Calculated properties

An ordered monolayer of the sulfonic acid C6H6O3S (R-SO3H → RSO3* + ½ H2, R = phenyl) on clean NiAl(110) (molecules packed at 4.33 per nm², 2 to a cell) was studied in r2SCAN+rVV10 on rev-vdW-DF2 geometries (remark: not checked against measurements), where its SAM formation energy per molecule vs the unfunctionalized surface and gas-phase precursor (negative if exothermic) equals -1.89 eV and its WF of the uncoated surface equals 4.86 eV.
An ordered monolayer of the silanetriol C12H28O3Si (O-H* + R-Si(OH)3 → O-Si(OH)2R* + H2O, R = dodecyl) on hydroxylated m-HfO$_2$ (001) facet with 7.6 bridging OH groups per nm² (molecules packed at 3.79 per nm², 1 to a cell) was studied in r2SCAN+rVV10 on rev-vdW-DF2 geometries (remark: not checked against measurements; the silanes aren't cross-linked), where its SAM formation energy per molecule vs the unfunctionalized surface and gas-phase precursor (negative if exothermic) equals -2.14 eV.
Within rev-vdW-DF2, an ordered monolayer of the sulfonic acid C10H5F17O3S (R-SO3H → RSO3* + ½ H2, R = 1H,1H,2H,2H-perfluorodecyl) on clean Mo(110) single-crystal surface (molecules packed at 2.38 per nm², 1 to a cell) (remark: not checked against measurements) is found to have a SAM formation energy per molecule vs the unfunctionalized surface and gas-phase precursor (negative if exothermic) of -3.06 eV, a monolayer formation energy per unit area from the uncoated surface and the gas (negative if favourable) of -7.3 eV/nm² and a WF of the uncoated surface of 4.83 eV.
An ordered monolayer of the phosphonic acid C12H27O3P (R-PO(OH)2 → RPO3H* + ½ H2, R = dodecyl) on clean Ru(0001) single-crystal surface (molecules packed at 3.17 per nm², 1 to a cell) was studied in r2SCAN+rVV10 on rev-vdW-DF2 geometries (remark: not checked against measurements), where its SAM formation energy per molecule vs the unfunctionalized surface and gas-phase precursor (negative if exothermic) equals -3.16 eV and its WF of the uncoated surface equals 5.17 eV.
Within rev-vdW-DF2, an ordered monolayer of the thiol C11H22S (R-SH → RS* + ½ H2, R = undec-10-enyl) on clean Ag(111) single-crystal surface (molecules packed at 3.97 per nm², 2 to a cell) (remark: not checked against measurements; without the metal adatoms that real thiolates bind) is found to have a SAM formation energy per molecule vs the unfunctionalized surface and gas-phase precursor (negative if exothermic) of -1.52 eV and a monolayer formation energy per unit area from the uncoated surface and the gas (negative if favourable) of -6.0 eV/nm².
Within r2SCAN+rVV10 on rev-vdW-DF2 geometries, an ordered monolayer of the sulfonic acid C8H18O3S (R-SO3H → RSO3* + ½ H2, R = octyl) on clean Au(111) single-crystal surface (molecules packed at 3.92 per nm², 2 to a cell) (remark: not checked against measurements; without the herringbone reconstruction) is found to have a SAM formation energy per molecule vs the unfunctionalized surface and gas-phase precursor (negative if exothermic) of -0.84 eV and a WF of the uncoated surface of 5.30 eV.
An ordered monolayer of the alkyne C6H10 (C-H* + R-C≡CH → C-CH=CHR*, R = butyl) on fully H-terminated diamond (111), i.e. one H atop each top-layer C (molecules packed at 4.56 per nm², 1 to a cell) was studied in r2SCAN+rVV10 on rev-vdW-DF2 geometries (remark: not checked against measurements), where its SAM formation energy per molecule vs the unfunctionalized surface and gas-phase precursor (negative if exothermic) equals -1.58 eV.
An ordered monolayer of the carboxylic acid C12H25NO2 (R-COOH → RCOO* + H*, R = 11-aminoundecyl, H* on a surface anion) on bare anatase TiO$_2$(101) slab (molecules packed at 2.58 per nm², 1 to a cell) was studied in BEEF-vdW on rev-vdW-DF2 geometries (remark: not checked against measurements), where its SAM formation energy per molecule vs the unfunctionalized surface and gas-phase precursor (negative if exothermic) equals -1.62 eV.
An ordered monolayer of the aminosilane C14H16F17NSi (O-H* + R-SiMe2(NMe2) → O-SiMe2R* + HNMe2, R = 1H,1H,2H,2H-perfluorodecyl) on (0001) face of 4H-SiC fully covered with OH, one on each surface Si atom (molecules packed at 2.04 per nm², 1 to a cell) was studied in BEEF-vdW on rev-vdW-DF2 geometries (remark: not checked against measurements; on the hexagonally stacked one of this polytype's two terraces; the reference surface relaxed to a lower form), where its SAM formation energy per molecule vs the unfunctionalized surface and gas-phase precursor (negative if exothermic) equals -0.92 eV.
Within optB88-vdW on rev-vdW-DF2 geometries, an ordered monolayer of the thiol C12H23F3S (R-SH → RS* + H*, R = 12,12,12-trifluorododecyl, H* on a surface anion) on rutile SnO$_2$, clean (110) surface (molecules packed at 2.33 per nm², 1 to a cell) (remark: not checked against measurements; sensitive to the slab's thickness) is found to have a SAM formation energy per molecule vs the unfunctionalized surface and gas-phase precursor (negative if exothermic) of -3.37 eV.
An ordered monolayer of the amine C10H6F17N (R-NH2 → RNH2*, R = 1H,1H,2H,2H-perfluorodecyl) on clean Ir(111) single-crystal surface (molecules packed at 3.14 per nm², 2 to a cell) was studied in rev-vdW-DF2 (remark: not checked against measurements; a thicker slab probably binds a little more strongly), where its SAM formation energy per molecule vs the unfunctionalized surface and gas-phase precursor (negative if exothermic) equals -1.91 eV and its monolayer formation energy per unit area from the uncoated surface and the gas (negative if favourable) equals -6.0 eV/nm².
Within BEEF-vdW on rev-vdW-DF2 geometries, an ordered monolayer of the carboxylic acid C7HF5O2 (R-COOH → RCOO* + ½ H2, R = pentafluorophenyl) on clean Al(111) single-crystal surface (molecules packed at 4.15 per nm², 2 to a cell) (remark: not checked against measurements; a thicker slab binds a little more weakly) is found to have a SAM formation energy per molecule vs the unfunctionalized surface and gas-phase precursor (negative if exothermic) of -2.14 eV.
An ordered monolayer of the amine C18H39N (R-NH2 → RNH2*, R = octadecyl) on bare Re(0001) (5.08 molecules per nm², 1 per cell) was studied in BEEF-vdW on rev-vdW-DF2 geometries (remark: not checked against measurements), where its SAM formation energy per molecule vs the unfunctionalized surface and gas-phase precursor (negative if exothermic) equals -1.40 eV and its WF of the uncoated surface equals 5.23 eV.
An ordered monolayer of the sulfonic acid C4H10O3S (R-SO3H → RSO3* + H*, R = butyl, H* on a surface anion) on clean RuO$_2$(110) (molecules packed at 3.4 per nm², 2 to a cell) was studied in r2SCAN+rVV10 on rev-vdW-DF2 geometries (remark: not checked against measurements; r2SCAN+rVV10's magnetism here may be an artefact; without spin, though the layer may be magnetic), where its SAM formation energy per molecule vs the unfunctionalized surface and gas-phase precursor (negative if exothermic) equals -3.09 eV.
Within r2SCAN+rVV10 on rev-vdW-DF2 geometries, an ordered monolayer of the thiol C10H5F17S (R-SH → RS* + ½ H2, R = 1H,1H,2H,2H-perfluorodecyl) on clean Ti(0001) single-crystal surface (molecules packed at 2.69 per nm², 1 to a cell) (remark: not checked against measurements; r2SCAN+rVV10's magnetism here may be an artefact; without spin, though the layer may be magnetic) is found to have a SAM formation energy per molecule vs the unfunctionalized surface and gas-phase precursor (negative if exothermic) of -4.02 eV.
An ordered monolayer of the phosphonic acid C6H2F5O3P (R-PO(OH)2 → RPO3H* + ½ H2, R = pentafluorophenyl) on clean TiN(100) (molecules packed at 2.8 per nm², 1 to a cell) was studied in BEEF-vdW on rev-vdW-DF2 geometries (remark: not checked against measurements), where its SAM formation energy per molecule vs the unfunctionalized surface and gas-phase precursor (negative if exothermic) equals -2.92 eV and its WF of the uncoated surface equals 3.15 eV.
An ordered monolayer of the carboxylic acid C12H24O2 (R-COOH → RCOO* + ½ H2, R = undecyl) on clean Rh(111) single-crystal surface (molecules packed at 4.02 per nm², 1 to a cell) was studied in rev-vdW-DF2 (remark: not checked against measurements), where its SAM formation energy per molecule vs the unfunctionalized surface and gas-phase precursor (negative if exothermic) equals -1.70 eV, its monolayer formation energy per unit area from the uncoated surface and the gas (negative if favourable) equals -6.8 eV/nm² and its WF of the uncoated surface equals 5.47 eV.
An ordered monolayer of C6H6O (R-OH → RO* + H*, R = phenyl, H* on a surface anion) on unpassivated (10-10) face of wurtzite ZnO (molecules packed at 3.98 per nm², 2 to a cell) was studied in r2SCAN+rVV10 on rev-vdW-DF2 geometries (remark: not checked against measurements), where its SAM formation energy per molecule vs the unfunctionalized surface and gas-phase precursor (negative if exothermic) equals -2.01 eV.
An ordered monolayer of the phosphonic acid C12H27O3P (R-PO(OH)2 → RPO3H* + ½ H2, R = dodecyl) on clean Cu(110) single-crystal surface (molecules packed at 3.19 per nm², 2 to a cell) was studied in r2SCAN+rVV10 on rev-vdW-DF2 geometries (remark: not checked against measurements; a thicker slab binds a little more weakly), where its SAM formation energy per molecule vs the unfunctionalized surface and gas-phase precursor (negative if exothermic) equals -3.08 eV.
Within rev-vdW-DF2, an ordered monolayer of the aminosilane C14H16F17NSi (O-H* + R-SiMe2(NMe2) → O-SiMe2R* + HNMe2, R = 1H,1H,2H,2H-perfluorodecyl) on α-quartz SiO2(10-10) with 7.6 vicinal silanols per nm² (molecules packed at 2.55 per nm², 2 to a cell) (remark: not checked against measurements) is found to have a SAM formation energy per molecule vs the unfunctionalized surface and gas-phase precursor (negative if exothermic) of -1.16 eV and a monolayer formation energy per unit area from the uncoated surface and the gas (negative if favourable) of -2.9 eV/nm².
An ordered monolayer of the sulfonic acid C18H38O3S (R-SO3H → RSO3* + ½ H2, R = octadecyl) on clean Ta(110) single-crystal surface (molecules packed at 3.72 per nm², 2 to a cell) was studied in rev-vdW-DF2 (remark: not checked against measurements), where its SAM formation energy per molecule vs the unfunctionalized surface and gas-phase precursor (negative if exothermic) equals -3.95 eV, its monolayer formation energy per unit area from the uncoated surface and the gas (negative if favourable) equals -14.7 eV/nm² and its WF of the uncoated surface equals 4.98 eV.
Within BEEF-vdW on rev-vdW-DF2 geometries, an ordered monolayer of the alkene C20H40 (Si-H* + R-CH=CH2 → Si-CH2CH2R*, R = octadecyl) on Si(110) with every atop Si site capped by one H atom (molecules packed at 3.19 per nm², 2 to a cell) (remark: not checked against measurements) is found to have a SAM formation energy per molecule vs the unfunctionalized surface and gas-phase precursor (negative if exothermic) of -2.36 eV.
Within BEEF-vdW on rev-vdW-DF2 geometries, an ordered monolayer of the amine C12H27N (R-NH2 → RNH2*, R = dodecyl) on clean MgO(100) (molecules packed at 4.55 per nm², 2 to a cell) (remark: not checked against measurements) is found to have a SAM formation energy per molecule vs the unfunctionalized surface and gas-phase precursor (negative if exothermic) of -1.16 eV.
Within rev-vdW-DF2, an ordered monolayer of the thiol C11H24OS (R-SH → RS* + H*, R = 11-hydroxyundecyl, H* on a surface anion) on clean GaN(10-10) (molecules packed at 3.04 per nm², 1 to a cell) (remark: not checked against measurements) is found to have a SAM formation energy per molecule vs the unfunctionalized surface and gas-phase precursor (negative if exothermic) of -3.62 eV and a monolayer formation energy per unit area from the uncoated surface and the gas (negative if favourable) of -11.0 eV/nm².
Within rev-vdW-DF2, an ordered monolayer of C6H6O (R-OH → RO* + ½ H2, R = phenyl) on clean RuAl(110) (molecules packed at 3.19 per nm², 2 to a cell) (remark: not checked against measurements; r2SCAN+rVV10's magnetism here may be an artefact; a ring has leant over, and binds through its carbons) is found to have a SAM formation energy per molecule vs the unfunctionalized surface and gas-phase precursor (negative if exothermic) of -1.52 eV and a monolayer formation energy per unit area from the uncoated surface and the gas (negative if favourable) of -4.8 eV/nm².
An ordered monolayer of the phosphonic acid C18H39O3P (R-PO(OH)2 → RPO3H* + ½ H2, R = octadecyl) on adsorbate-free W$_2$N(001) (tetragonal, β-Mo$_2$N prototype) (molecules packed at 3.64 per nm², 2 to a cell) was studied in rev-vdW-DF2 (remark: not checked against measurements; the uncoated surface has a lower, rebuilt form), where its SAM formation energy per molecule vs the unfunctionalized surface and gas-phase precursor (negative if exothermic) equals -4.90 eV and its monolayer formation energy per unit area from the uncoated surface and the gas (negative if favourable) equals -17.9 eV/nm².
An ordered monolayer of the alcohol C18H38O (R-OH → RO* + H*, R = octadecyl, H* on a surface anion) on uncoated beta-Ga$_2$O$_3$(010) (molecules packed at 1.46 per nm², 1 to a cell) was studied in optB88-vdW on rev-vdW-DF2 geometries (remark: not checked against measurements; the uncoated surface has a lower, rebuilt form; includes a rearrangement of the surface), where its SAM formation energy per molecule vs the unfunctionalized surface and gas-phase precursor (negative if exothermic) equals -4.54 eV.
Within optB88-vdW on rev-vdW-DF2 geometries, an ordered monolayer of C6H6O (R-OH → RO* + ½ H2, R = phenyl) on clean Ni(111) single-crystal surface (molecules packed at 4.81 per nm², 2 to a cell) (remark: not checked against measurements) is found to have a SAM formation energy per molecule vs the unfunctionalized surface and gas-phase precursor (negative if exothermic) of -0.99 eV.
Within r2SCAN+rVV10 on rev-vdW-DF2 geometries, an ordered monolayer of the carboxylic acid C12H22O2 (R-COOH → RCOO* + H*, R = undec-10-enyl, H* on a surface anion) on pristine m-WO$_3$(001) (molecules packed at 3.69 per nm², 2 to a cell) (remark: not checked against measurements; protons moved, so the layer isn't quite the equation's product) is found to have a SAM formation energy per molecule vs the unfunctionalized surface and gas-phase precursor (negative if exothermic) of -2.16 eV.